Calculated properties

We ran DFT-r2SCAN on a Zn atom (bonded to 4 O at 1.91 to 2.15 Å) in low-density amorphous structure of InGaZnO4 at 4.75 grams per cubic centimetre (defect-free, melt-quenched sample 2) (remark: such values missed their lab check; a learned potential made the glass) and found that its QCC C_Q for Zn-67 is 43.9 MHz and its quadrupolar asymmetry is 0.62.